Simulation summary

InCrF6 (R-3)
functional: r²SCAN+U
K<sub>0</sub>: 30 GPa

NiZnP<sub>4</sub>O<sub>12</sub> (C2/c, monoclinic)
functional: r²SCAN+U
K<sub>0</sub>: 72 GPa

YMgCo<sub>2</sub>Ni<sub>2</sub> intermetallic (Imm2, orthorhombic)
functional: DFT-r2SCAN
K<sub>0</sub>: 122 GPa

silver magnesium indium sulfide (AgMg<sub>2</sub>InS<sub>4</sub>) (Pmn2<sub>1</sub>, orthorhombic)
functional: r²SCAN+rVV10
K<sub>0</sub>: 61 GPa

Zn2SnSiN4 (Pc)
functional: DFT-r2SCAN
K<sub>0</sub>: 178 GPa

Pr<sub>5</sub>Pd<sub>2</sub>Bi intermetallic (I4/mcm, tetragonal)
functional: r²SCAN+rVV10
K<sub>0</sub>: 58 GPa

yttrium copper telluride (YCu<sub>3</sub>Te<sub>3</sub>) (R-3, rhombohedral)
functional: DFT-r2SCAN
K<sub>0</sub>: 52 GPa

magnesium cadmium sulfide (MgCd<sub>4</sub>S<sub>5</sub>) (I-4, tetragonal)
functional: r²SCAN+rVV10
K<sub>0</sub>: 62 GPa

lanthanum bismuth oxide (LaBiO<sub>4</sub>) (C2/c, monoclinic)
functional: DFT-r2SCAN
K<sub>0</sub>: 122 GPa

K2NiF4-type MgRb<sub>2</sub>F<sub>4</sub>
functional: DFT-r2SCAN
K<sub>0</sub>: 47 GPa

TaNb<sub>2</sub>Au intermetallic (Cmmm, orthorhombic)
functional: DFT (LDA)
K<sub>0</sub>: 208 GPa

sodium strontium chloride (Na<sub>2</sub>SrCl<sub>4</sub>) (Cmcm, orthorhombic)
functional: DFT-r2SCAN
K<sub>0</sub>: 27 GPa

MnZnSi<sub>2</sub>O<sub>6</sub> (C2/c, monoclinic)
functional: DFT-r2SCAN
K<sub>0</sub>: 95 GPa

Co<sub>6</sub>Si<sub>2</sub>B (P-62m, hexagonal)
functional: DFT-r2SCAN
K<sub>0</sub>: 229 GPa

barium tin sulfide (BaSnS<sub>3</sub>) (Pnma, orthorhombic)
functional: r²SCAN+rVV10
K<sub>0</sub>: 56 GPa

Sr5(AsO4)3F (P63/m)
functional: DFT-r2SCAN
K<sub>0</sub>: 76 GPa